First-principles data

Nb4Pd2Ta5 (#12) / DFT-r2SCAN / tantalum 5d density of states at the Fermi energy per eV per tantalum atom: 0.67 / niobium 4d density of states at the Fermi energy per eV per niobium atom: 0.75 / palladium 4d density of states at the Fermi energy per eV per palladium atom: 0.26
La4Sn5Ge2 (P2/m) / DFT-r2SCAN / lanthanum 5d density of states at the Fermi energy per eV per lanthanum atom: 0.42 / lanthanum 4f density of states at the Fermi energy per eV per lanthanum atom: 0.096 / tin 5s density of states at the Fermi energy per eV per tin atom: 0.052 / tin 5p density of states at the Fermi energy per eV per tin atom: 0.26 / germanium 4s density of states at the Fermi energy per eV per germanium atom: 0.065 / germanium 4p density of states at the Fermi energy per eV per germanium atom: 0.18
PdCuAl2 (Fm-3m) / DFT-r2SCAN / palladium 4d density of states at the Fermi energy per eV per palladium atom: 0.11 / copper 3d density of states at the Fermi energy per eV per copper atom: 0.057 / aluminum 3p density of states at the Fermi energy per eV per aluminum atom: 0.22
BaCuGeSi2Sr (#69) / DFT-r2SCAN / barium 5d density of states at the Fermi energy per eV per barium atom: 0.29 / strontium 4d density of states at the Fermi energy per eV per strontium atom: 0.15 / copper 3d density of states at the Fermi energy per eV per copper atom: 0.026 / germanium 4s density of states at the Fermi energy per eV per germanium atom: 0.008 / germanium 4p density of states at the Fermi energy per eV per germanium atom: 0.13 / silicon 3p density of states at the Fermi energy per eV per silicon atom: 0.14
CuNi2Te3 (#11) / r2SCAN+rVV10 / copper 3d density of states at the Fermi energy per eV per copper atom: 0.16 / nickel 3d density of states at the Fermi energy per eV per nickel atom: 0.64 / tellurium 5s density of states at the Fermi energy per eV per tellurium atom: 0.015 / tellurium 5p density of states at the Fermi energy per eV per tellurium atom: 0.51
Mg3MnNi8 (#160) / DFT-r2SCAN / manganese 3d density of states at the Fermi energy per eV per manganese atom: 0.31 / nickel 3d density of states at the Fermi energy per eV per nickel atom: 0.84
Hf2Ni2Sn (#127) / DFT-r2SCAN / hafnium 5d density of states at the Fermi energy per eV per hafnium atom: 0.46 / nickel 3d density of states at the Fermi energy per eV per nickel atom: 0.24 / tin 5s density of states at the Fermi energy per eV per tin atom: 0.019 / tin 5p density of states at the Fermi energy per eV per tin atom: 0.17
Fe3Co4 (Cm) / DFT-r2SCAN / iron 3d density of states at the Fermi energy per eV per iron atom: 0.45 / cobalt 3d density of states at the Fermi energy per eV per cobalt atom: 0.62
MgIrIn2 (Cmcm) / DFT-r2SCAN / iridium 5d density of states at the Fermi energy per eV per iridium atom: 0.39 / indium 5s density of states at the Fermi energy per eV per indium atom: 0.046 / indium 5p density of states at the Fermi energy per eV per indium atom: 0.35
MnPd6Pt5 (Cmmm) / DFT-r2SCAN / manganese 3d density of states at the Fermi energy per eV per manganese atom: 0.28 / palladium 4d density of states at the Fermi energy per eV per palladium atom: 1.31 / platinum 5d density of states at the Fermi energy per eV per platinum atom: 1.36
Ba2In6Mg (#164) / DFT-r2SCAN / barium 5d density of states at the Fermi energy per eV per barium atom: 0.51 / indium 5s density of states at the Fermi energy per eV per indium atom: 0.052 / indium 5p density of states at the Fermi energy per eV per indium atom: 0.41
Mg2NOSc6 (#225) / DFT-r2SCAN / scandium 3d density of states at the Fermi energy per eV per scandium atom: 0.62 / oxygen 2p density of states at the Fermi energy per eV per oxygen atom: 0.010 / nitrogen 2p density of states at the Fermi energy per eV per nitrogen atom: 0.012
AlCu2LaZn (#119) / DFT-r2SCAN / lanthanum 5d density of states at the Fermi energy per eV per lanthanum atom: 1.42 / lanthanum 4f density of states at the Fermi energy per eV per lanthanum atom: 0.13 / copper 3d density of states at the Fermi energy per eV per copper atom: 0.14 / zinc 3d density of states at the Fermi energy per eV per zinc atom: 0.015 / aluminum 3p density of states at the Fermi energy per eV per aluminum atom: 1.11
Al5Au3Y2 (#36) / DFT-r2SCAN / yttrium 4d density of states at the Fermi energy per eV per yttrium atom: 0.51 / gold 5d density of states at the Fermi energy per eV per gold atom: 0.052 / aluminum 3p density of states at the Fermi energy per eV per aluminum atom: 0.23
Ag2In4Sn (Cm) / DFT-r2SCAN / silver 4d density of states at the Fermi energy per eV per silver atom: 0.049 / indium 5s density of states at the Fermi energy per eV per indium atom: 0.11 / indium 5p density of states at the Fermi energy per eV per indium atom: 0.40 / tin 5s density of states at the Fermi energy per eV per tin atom: 0.080 / tin 5p density of states at the Fermi energy per eV per tin atom: 0.41
Co2Fe5 (#2) / DFT-r2SCAN / iron 3d density of states at the Fermi energy per eV per iron atom: 0.31 / cobalt 3d density of states at the Fermi energy per eV per cobalt atom: 0.25